- B2 MgAg in Pm-3m: DFT-r2SCAN ⟨ε2^inter⟩ (λ = 800–2500 nm) 10.3, mean absorption cross section per unit volume of a small sphere in water at wavelengths from 700 to 1350 nm 3.1 μm² per μm³, mean absorption cross section per unit volume of a small sphere in water at wavelengths from 400 to 700 nm 11.2 μm² per μm³
- orthorhombic Lu2ZrS4 in Cmmm: DFT-r2SCAN ⟨ε2^inter⟩ (λ = 800–2500 nm) 3.5, mean absorption cross section per unit volume of a small sphere in water at wavelengths from 700 to 1350 nm 23.4 μm² per μm³, mean absorption cross section per unit volume of a small sphere in water at wavelengths from 400 to 700 nm 12.4 μm² per μm³
- monoclinic Ca2Pd2Al in C2/c: DFT-r2SCAN ⟨ε2^inter⟩ (λ = 800–2500 nm) 45.1, mean absorption cross section per unit volume of a small sphere in water at wavelengths from 700 to 1350 nm 4.2 μm² per μm³, mean absorption cross section per unit volume of a small sphere in water at wavelengths from 400 to 700 nm 32.4 μm² per μm³
- cubic NpTc3C in Pm-3m: DFT-r2SCAN ⟨ε2^inter⟩ (λ = 800–2500 nm) 47.6, mean absorption cross section per unit volume of a small sphere in water at wavelengths from 700 to 1350 nm 4.1 μm² per μm³, mean absorption cross section per unit volume of a small sphere in water at wavelengths from 400 to 700 nm 10.4 μm² per μm³
- orthorhombic Sr2Pd2Al in Fdd2: DFT-r2SCAN ⟨ε2^inter⟩ (λ = 800–2500 nm) 39.8, mean absorption cross section per unit volume of a small sphere in water at wavelengths from 700 to 1350 nm 5.5 μm² per μm³, mean absorption cross section per unit volume of a small sphere in water at wavelengths from 400 to 700 nm 32.7 μm² per μm³
- tetragonal Y2RuIn in P4/mmm: DFT-r2SCAN ⟨ε2^inter⟩ (λ = 800–2500 nm) 24.2, mean absorption cross section per unit volume of a small sphere in water at wavelengths from 700 to 1350 nm 5.7 μm² per μm³, mean absorption cross section per unit volume of a small sphere in water at wavelengths from 400 to 700 nm 15.4 μm² per μm³
- MgTi4N5 in Immm: DFT-r2SCAN ⟨ε2^inter⟩ (λ = 800–2500 nm) 20.1, mean absorption cross section per unit volume of a small sphere in water at wavelengths from 700 to 1350 nm 9.5 μm² per μm³, mean absorption cross section per unit volume of a small sphere in water at wavelengths from 400 to 700 nm 26.4 μm² per μm³
- tetragonal MgRuGe in P4/nmm: DFT-r2SCAN ⟨ε2^inter⟩ (λ = 800–2500 nm) 15.9, mean absorption cross section per unit volume of a small sphere in water at wavelengths from 700 to 1350 nm 3.5 μm² per μm³, mean absorption cross section per unit volume of a small sphere in water at wavelengths from 400 to 700 nm 16.8 μm² per μm³